DFT results

A (117)-oriented surface of Nb₂Pd (Fmmm, orthorhombic) was studied in DFT (r2SCAN), where its work function Φ equals 3.97 eV.
BaMnTeO₆ (P312, trigonal) was studied in DFT (r2SCAN) (remark: the magnetic order is undecided), where its net magnetization equals 0.33 μB per atom.
TmTaC2 (R-3m) was studied in DFT (r2SCAN), where its modulus of rigidity equals 177 GPa and its elastic modulus equals 424 GPa.
BaSr4O5 (C2/m) was studied in PBE0, where its calculated electronic band gap equals 5.14 eV.
Within Boltzmann equation in r²SCAN, Gd6WO12 (R-3) (remark: without scattering by spins) is found to have a κ_L anisotropy (max/min) at 300 K from the r²SCAN phonon BTE of 1.31, a lowest directional κ_L at 300 K (r2SCAN) of 3.64 W m⁻¹ K⁻¹ and an average κ_L at 300 K (BTE, r2SCAN) of 4.02 W m⁻¹ K⁻¹.
Zn₃CrO₆ (P-1, triclinic) was studied in HSE06, without spin-orbit coupling, where its calculated bandgap of the photodiode absorber equals 2.37 eV.
Within hybrid DFT (HSE06), ordered Ga₀.₅Al₀.₅Te (P-6m2, hexagonal) is found to have a V/N of 33.6 A^3/atom.
Ni₂FeSbO₆ (R3, rhombohedral) was studied in HSE06, on the structure from r²SCAN+U, where its high-frequency dielectric constant equals 4.70.
Within DFT (r2SCAN), La₅Te₇ (C2/m, monoclinic) is found to have a minimum plasma energy over polarizations of 0.74 eV, a middle principal plasma frequency normalised by the highest of 0.48, an integrated solar absorptance A_sol of an optically flat surface of 73 %, a luminous transmittance in daylight (10 nm film) of 65 %, a −ε′/ε″ (633 nm) of 0.00 and a R at 633 nm of 26 %.
Sr₂Ca(BO₃)₂ (C2/c, monoclinic) was studied in DFT (r2SCAN), where its K_0 equals 87 GPa.
PbLa₂O₂ (I4/mmm, tetragonal) was studied in r²SCAN+rVV10, where its energy width ΔE of the transparent range above the lowest plasmon resonance equals 0.60 eV, its spectral width of the hyperbolic region equals 1.64 eV, its chroma equals 30, its lightness in CIE L*a*b* colour space equals 48, its color coordinate a* equals 21 and its b* component in CIE L*a*b* color space equals -22.
Within DFT (r2SCAN), RbCaSb (P4/nmm, tetragonal) is found to have a r2SCAN-BTE κ_l ∥ a at 300 K of 1.69 W m⁻¹ K⁻¹, a b-axis lattice thermal conductivity at 300 K from the Boltzmann transport equation with r2SCAN of 1.69 W m⁻¹ K⁻¹, a κ_L,c(300 K) from DFT (r2SCAN) + phonon BTE of 0.93 W m⁻¹ K⁻¹, a κ-weighted median phonon MFP (r2SCAN, BTE, 300 K) of 11.0 nm, a r2SCAN-BTE orientationally averaged lattice thermal conductivity at 300 K in the isotopically pure limit of 1.46 W m⁻¹ K⁻¹ and a four-phonon scattering rate of heat-carrying phonons normalized to their total rate at 300 K (Boltzmann equation, r2SCAN functional) of 16.7 %.
calcium-ferrite-type CaGa₂O₄ (Pnma, orthorhombic) was studied in DFT (r2SCAN), where its lattice contribution to the thermal conductivity at 600 K, maximized over direction (Boltzmann equation, r2SCAN functional) equals 5.31 W m⁻¹ K⁻¹.
alpha-CoV₂O₆ was studied in HSE06, on the structure from r²SCAN+U, of the electrons alone, at long wavelengths, where its birefringence Δn equals 0.193 and its refractive index n equals 2.245.
BeGeSbP (Cc, monoclinic) (temperature: 300, grain: 20) was studied in Boltzmann equation in PET-MAD, on a structure that the potential relaxed and DFT didn't, where its mean lattice thermal conductivity κ_L at 300 K (BTE, machine learning potential) equals 29.97 W m⁻¹ K⁻¹, its κ_ph at 300 K along the most thermally conductive direction, from the BTE using a machine learning potential (MLP) equals 32.16 W m⁻¹ K⁻¹, its phonon thermal conductivity κ_ph in the direction where it is lowest, from the Boltzmann equation with an ML potential at 300 K equals 28.76 W m⁻¹ K⁻¹, its κ_ph anisotropy ratio (max/min, 300 K, MLFF + BTE) equals 1.12, its average isotopically pure lattice thermal conductivity at 300 K (BTE, machine-learning potential) equals 31.87 W m⁻¹ K⁻¹ and its average phonon linewidth-to-frequency ratio at 300 K from the Boltzmann transport equation with a machine-learned interatomic potential equals 0.44 %.
Ti₈Al₄CN₃ (P-3m1, trigonal) was studied in DFT (r2SCAN), where its modulus of rigidity equals 128 GPa and its elastic modulus equals 304 GPa.